Computed values

Mg3Ni2Ga3 [Cmcm, #63] was studied in r²SCAN, where its wavelength (dip in reflectance) equals 460 nm and its reflectance (dip in reflectance) equals 53 %.

Within r2SCAN+rVV10, CsRbIn2I8 [R-3, #148] is found to have a computed band gap of 2.9 eV.